Task: estimate the Tersoff (force field) result for GeSi$_5$ (space group P3m1, no. 156).
Answer: volume 20 Å³ per atom

Q: What does HSE12s give for Sc4InGaC2 (space group P-6m2)?
A: The volume is 18 Å³ per atom.